First-principles data

We ran HSE06 hybrid DFT on wurtzite aluminum phosphide and found that its calculated Eg (direct) is 3.240 eV. In experiments on AlP (phase not stated), the smallest direct gap is 3.62 eV (77 K).